When W substituted at Ni sites of the NiAl/bcc Ta (110)/(110) coincidence interface (most stable site, 1 solute atom per 0.70 nm² of interface area, commensurate at 2:3 surface cells, rotation 0°, ε(Ta) = 0.1% and 0.1%) is calculated with DFT-r2SCAN (remark: an idealized interface, with no sites tried inside the Ta), the r<sub>min</sub>(W–Al) measured from the solute is 2.57 Å, the r<sub>min</sub>(W–Ta) measured from the solute is 2.64 Å, the r<sub>min</sub>(W–Ni) measured from the solute is 2.90 Å, the Bader charge of solute W is -2.22 e and the Voronoi volume V<sub>V</sub> of solute W is 14.6 Å³.